Simulation summary

TiPtGe2 [Pmn21], (100) surface plane, slab thickness = 3.7 Å; PBEsol; ⟨dNN⟩: 2.466 Å; slab thickness between the outermost nuclei: 2.029 Å; shortest interatomic distance: 2.441 Å
CaHBr [P4/nmm], sheet, 1 layer; LDA; E_form: -1.59 eV/atom
PbSn3O8 [Cmmm], (010) surface, 10.4 Å film; r²SCAN+rVV10; calculated lowest direct band-gap energy E_dir: 0.712 eV
ordered Sn0.5Si0.5O2 [Cmmm], neutral vacant O site (VO) (4-fold site), vs. pure elements, 24 atoms/cell; MACE-MPA-0 (machine-learned potential); formation energy: 3.63 eV